DFT results

DD-PBE0 on HSE06 geometries gives the Fe-Hf pair (Fe_{Ga}–Hf_{Ga}) in β-Ga2O3 in C2/m, no. 12 (charge +1, spin 5/2, on the Ga site with 6 O at a mean 2.00 Å and the Ga site with 6 O at a mean 2.00 Å, about C1 symmetry) a total net spin on iron atoms of 4.32 electrons, a total net spin on gallium atoms of 0.03 electrons, a total net spin on hafnium atoms of 0.00 electrons and a total net spin on oxygen atoms of 0.65 electrons.